Calculated properties

Calculations on Rb2HgF6 [Fm-3m] (+1.6% uniaxial strain along [001], other dimensions held) with MS1 (remark: doubtful: the average over energy may be far from the value at the Fermi level itself, and can even change the other way) yield a density of states N(E) averaged over approximately E_F ± 0.2 eV of 0.969 states/eV per atom.

Calculations on KNaSrCaI6 [R3] with SevenNet-l3i5 (machine-learned potential) yield a mean atomic volume of 45.1 Å^3/atom.

With DFT (r2SCAN), we obtain for Cd4Sn3SeTe6 [C2/m] a ρ of 6.735 g/cc, a ⟨d_NN⟩ of 3.012 Å, a unit-cell edge length a of 13.80 Å, a length of lattice vector b of 6.144 Å, a lattice parameter c of 9.682 Å and a β (conventional cell) of 97.50 °.

With PET-OMat-S (machine-learned potential), we obtain for Pb2MgSbBi [Cmc21] a formation enthalpy of -0.07 eV atom⁻¹.

Calculations on NbV2CrN4 [R3m] with DFT (r2SCAN) yield a mean atomic volume of 9.5 Å^3/atom.

With DFT (r2SCAN), we obtain for Sn6Ge5C [P3m1] a ρ of 5.671 g/cc, a ⟨d_NN⟩ of 2.516 Å, a unit-cell edge length a of 4.168 Å, a lattice parameter c of 21.17 Å and a mean C-site bond distance (CN = 4) of 2.403 Å.

With SevenNet-0 (machine-learned potential), we obtain for ordered Hf0.5Zr0.5GeO4 [Cm] a G_VRH of 39.93 GPa, an E_Hill of 109.1 GPa, an isotropic Poisson ratio (VRH) of 0.366, a longitudinal wave speed c_L in a polycrystal of 5.782 km/s, an aggregate shear-wave velocity V_S of 2.661 km/s and a Debye temperature from elastic constants of 376.5 K.

Calculations on SnNiTl2Te4 [I-42m] with Hartree-Fock (remark: doubtful) yield a theoretical VBM–CBM gap of 5.64 eV.